When 1T-HfSe₂ is calculated with optB88-vdW, the volume per atom is 26 A^3/atom.